Simulation summary

Compound	Symmetry	System	Theory	Remark	Frequency at which the cumulative κ_L reaches 50% of its total [THz]	Phonon mean free path at 50% cumulative thermal conductivity [nm]
3C-CSi	-	substitutional Re on the C site, Q = +1 e, N_unpaired = 2, off-site relaxation of Re, free-carrier scattering omitted, N_defect = 1 x 10^20 cm^-3, at 300 K within the RTA	r²SCAN + T-matrix and Boltzmann transport	this method missed its lab check on dopants that give free carriers; the defect's scattering is probably a little low; leaves out scattering by the defect's spin or reorientation	2.1	570
wurtzite GaN	P63mc	Re on Ga's site, charge +2, 2 unpaired electrons, no free-carrier scattering, 1e20 defects/cm³, 300 K, relaxation-time approximation	HSE06 (partly with r²SCAN force constants) + T-matrix and Boltzmann transport	the same calculation in r2SCAN missed its lab check on dopants that give free carriers; the defect's scattering is probably a little low; leaves out scattering by the defect's spin or reorientation; from a small supercell, whose images affect the defect strongly	1.7	1100
TeZn	F-43m	substitutional F on the Te site, charge state +1, off-center F, free-carrier scattering neglected, defect concentration 1×10²⁰ cm⁻³, 300 K, RTA	PBEsol (partly with r²SCAN force constants) + T-matrix and Boltzmann transport	the same calculation in r2SCAN missed its lab check on dopants that give free carriers; the defect's scattering is probably a little low	0.79	170
zinc-blende AsIn	-	substitutional Mn on the In site, within the relaxation time approximation at 300 K, 1 × 10^20 defects per cm^3, each with charge -1 and 5 unpaired electrons, no scattering by free carriers	PBEsol (partly with r²SCAN force constants) + T-matrix and Boltzmann transport	the same calculation in r2SCAN missed its lab check on dopants that give free carriers; the defect's scattering is probably a little low; leaves out scattering by the defect's spin or reorientation; the change in the bonds probably reaches beyond the atoms calculated; the host's gap nearly or wholly closes in this functional	0.93	310